Computed values

Mo in Im-3m
functional: BLYP
bulk modulus B: 236 GPa
measured: bulk modulus 267 GPa (isothermal, pressure derivative fixed from ultrasonics, diamond anvil cell XRD)

samarium scandium oxide in Pnma
functional: MS2
bulk modulus B: 177 GPa